Simulation summary

1. Al5In3P2As2Sb4 (Cm), under biaxial strain of +0.8% in the (010) plane: PET-OMAD-S (machine-learned potential) energy relative to the unstrained structure 1.087 meV per atom, average in-plane stress (tensile positive) 0.831 GPa
2. SbGaAsN (I212121): GGA-PBEsol calculated electronic band gap 0.00 eV
3. Y2ScAlO6 (R-3): GGA-PBEsol volume per atom 11.2 Å³/atom
4. Cu2CdZnO4 (Cm): GGA-PBE magnetization M 0.21 μ_B/atom
5. Sb2Se2Te, two-dimensional (2D) nanosheet: DFT-LDA (remark: without LO-TO splitting) maximum zone-center phonon frequency (no LO-TO splitting) 203 cm-1
6. MgCd2CoO4 (Cm), uniaxial [001] strain of -4.5%: optB86b-vdW+U highest spin magnetic moment among all atomic sites 2.655 Bohr magnetons
7. CsCl-type caesium auride: GGA-PBE mass density 6.546 g/cm³, average nearest-neighbour interatomic distance 3.788 Å, cell length a 4.374 Å, ⟨d⟩ from the Cs site to its 8 NNs 3.788 Å [measured: density = 7.065 g/cm³ (CsCl type), a = 4.262 Å (CsCl type)]
8. ZrPtSi (Pnma), under biaxial strain of +1.5% in the (001) plane: GGA-PBEsol longest Si–X distance (X = first-shell neighbor) 2.854 Å, strain component in the direction normal to (001) -1.010 %
9. Sc2GaAlO6 (P-6m2): DFT-LDA (remark: doubtful: it includes the strain energy of another functional's geometry) E_form -3.51 eV per atom
10. YMnAl (P4/nmm): PET-OMat-S (machine-learned potential) (remark: without LO-TO splitting) maximum zone-center phonon frequency (no LO-TO splitting) 324 cm-1
11. aluminium niobate (Cmmm): DFT-LDA cell length a 6.340 Å, b lattice parameter 6.448 Å, unit-cell parameter c 2.961 Å, mass density 5.045 g/cm³, average nearest-neighbour interatomic distance 1.924 Å, shortest Nb–X distance (X in the first shell) 1.953 Å
12. MgH2 (Fm-3m): DFT-LDA (remark: doubtful: it includes the strain energy of another functional's geometry) ΔE relative to the rutile structure 91.05 meV per atom
13. CdHgSTe (P3m1), under biaxial strain of -1% in the (0001) plane: Stillinger-Weber (force field) (remark: without LO-TO splitting) maximum zone-center phonon frequency (no LO-TO splitting) 333 cm-1
14. Ga2PAs (R3m), R3m site ordering, fraction of unlike pairs = 12%: PBEsol+D3(BJ) (remark: doubtful: it includes the strain energy of another functional's geometry) energy difference ΔE with respect to the R3m arrangement having 25% dissimilar-atom pairs 0.019 meV per atom
15. Pd6Ge2Si (P-6), under biaxial strain of -2.4% in the (0001) plane: GGA-PBEsol calculated electronic band gap 0.00 eV
16. SnWSe4 (P2/m), at 1 GPa: rev-vdW-DF2 volume per atom 23.3 Å³/atom